Computed values

Q: What does r²SCAN give for germanium-site tin (next to 3 S) in orthorhombic Ge2SSe [Pmn21] (sublattice concentration 1/16) (remark: doubtful: it includes the strain energy of another functional's geometry)?
A: The substitutional energy is -0.51 eV.

Task: estimate the PBEsol result for monoclinic GeSeS [Cc] (remark: doubtful).
Answer: directionally averaged hole effective mass (harmonic mean) 2.430 m_0

Task: estimate the PBEsol result for the (110) face of tetragonal FeCo2Ni [P4/mmm] (slab thickness = 3.5 Å).
Answer: net magnetic moment μ 1.84 μB/atom

Q: What does RPBE+D3+SOC give for a (100) film of Ga4AlP5 (~9 Å thick ({310} of the parent cubic lattice), outermost Ga replaced by B)?
A: The electron affinity is 4.52 eV.

Q: What does PBE give for a sheet of BiSbTe3 (remark: doubtful)?
A: The electron affinity is 4.45 eV.

Q: What does PBEsol give for monoclinic YInSc3N5 [Cm]?
A: The mass density is 5.601 g/cm^3, the nearest-neighbor distance averaged over all atoms is 2.228 Å, the lattice constant a is 10.69 Å, the lattice constant b is 3.254 Å, the lattice constant c is 7.963 Å and the lattice parameter β (conventional cell) is 119.0 °.

Task: estimate the LDA result for a sheet of Ta3CrTe7Se.
Answer: E_form -0.28 eV atom⁻¹

Q: What does vdW-DF give for niobium-site bismuth in hexagonal BaNbS3 [P63/mmc] (sublattice concentration 1/6) (remark: doubtful: it includes the strain energy of another functional's geometry)?
A: The substitutional energy is 2.92 eV.

Q: What does HSE06 give for the (0001) face of phenacite-type Ge3N4 (slab thickness = 7.8 Å)?
A: The computed minimum direct band gap is 1.802 eV.

Task: estimate the PBEsol result for nitrogen-site carbon (site 2 of 4) in triclinic Ge2TiSiN4O2 [P1] (doped with 25% carbon).
Answer: net μ_spin per cell 1 μB and maximum atom-resolved spin moment 0.356 μB

Task: estimate the PBE result for the (110) face of tetragonal FePt2Ni [P4/mmm] (slab thickness = 3.8 Å).
Answer: computed bandgap 0.00 eV

Task: estimate the MACE-MPA-0 (machine-learned potential) result for tin-site gallium (site 1 of 2) in orthorhombic Ag11CuSn4 [Fmm2] (sublattice concentration 1/8).
Answer: substitutional energy 0.04 eV

Task: estimate the MACE-MPA-0 (machine-learned potential) result for Au2In2SnSb [Amm2].
Answer: polycrystalline shear wave velocity 1.001 km s⁻¹ and Debye temperature Θ_D from the average sound velocity 114.5 K

Task: estimate the PBEsol result for Si substituting for Sb (site 3 of 4) in a sheet of Sb6SSe4Te4 (16.7% Si) (remark: doubtful).
Answer: vacuum work function 4.78 eV

Task: estimate the PBEsol result for the (100) face of rutile SnO2 (slab thickness = 11.9 Å).
Answer: electron affinity 6.53 eV
In experiments on SnO2 (P42/mnm), the electron affinity is 4.8 eV.

Q: What does PBEsol give for a neutral titanium vacancy defect in cubic TiSiO4 [F-43m] (supercell size: 24 atoms)?
A: The net μ_spin per cell is 4 μB and the maximum atom-resolved spin moment is 0.664 μB.

Q: What does PBEsol give for lead-site aluminum in a sheet of PbSb2Te4 (sublattice concentration 1/4)?
A: The substitutional energy is 0.59 eV.

Q: What does LDA give for the (11-20) face of rhombohedral MgZnO2 [R3m] (slab thickness = 8.0 Å)?
A: The E_vac − E_VBM is 5.73 eV.

Task: estimate the PBE result for zirconium-site yttrium in t-ZrO2 (sublattice concentration 1/8).
Answer: net μ_spin per cell 0.942 μB and maximum atom-resolved spin moment 0.064 μB

Q: What does CHGNet 0.3.0 (machine-learned potential) give for hexagonal Co3Ir [P63/mmc]?
A: The cell volume per atom is 11.6 Å3/atom.

Task: estimate the AM05 result for orthorhombic TaNbN2 [Imm2].
Answer: density of states N(E) averaged over approximately E_F ± 0.4 eV 0.094 states/eV per atom

Task: estimate the HSE06@PBE result for a sheet of LiPO2H2 [C2/m] (2 layers).
Answer: E_vac − E_VBM 7.45 eV

Q: What does HSE06 give for a sheet of MoSTe (remark: doubtful)?
A: The electron affinity is 4.61 eV.

Q: What does PBE give for the (11-20) face of rhombohedral Ga2GeTe [R3m] (slab thickness = 4.2 Å)?
A: The E_vac − E_VBM is 4.90 eV.